Simulation summary

CaCo₂P₂ (P3₂21, #154) by HSE06 hybrid DFT → calculated widest gap near the Fermi level 0.726 eV, calculated gap between filled and empty levels 0.726 eV
barite (BaSO₄), neutral S vacancy defect, 48-site supercell by GW (G0W0 from r²SCAN) (remark: doubtful) → calculated widest gap near the Fermi level 4.766 eV
SrAl₄O₇ (C2/c, #15), substitutional Cd impurity at the Al site (site 1 of 2), 1 of 16 replaced by DD-RSH-CAM (remark: doubtful) → calculated widest gap near the Fermi level 5.694 eV; vs expt.: SrAl4O7 (C2/c): optical gap 5.11 eV (powder, doped with 15% Dy3+, combustion synthesis, UV absorption)
B₅N₃PAs (Imm2, #44), substitutional Se impurity at the P site, 1 of 5 replaced by HSE06 hybrid DFT (remark: doubtful: the k-mesh, or the interpolation on it, may be too coarse) → calculated widest gap near the Fermi level 1.029 eV